DFT results

C (Fd-3m, no. 227), S–vacancy defect pair (SC–VC), net spin 0 μB at charge 0 and 1 μB at charge -1 / r2SCAN (remark: such energies were too low in their lab check) / photon energy of vertical emission on electron capture at charge 0, if radiative 1.14 eV / Franck-Condon photoionization energy for electron release from charge -1 1.53 eV / vertical PL energy, valence band hole captured by the defect at q = -1 2.83 eV / vertical absorption energy for exciting a valence band electron to the defect at charge 0 3.22 eV